r2SCAN+rVV10 run on GaN(0001) with NH2 on three of every four top Ga atoms and NH3 on the fourth, with adsorbed Mo(CO)6, not dissociated, surface concentration 0.95E14 cm-2 (remark: the slab has an unscreened polarization field) finished: minimum non-bonding separation of adsorbate O from surface H = 2.57 Å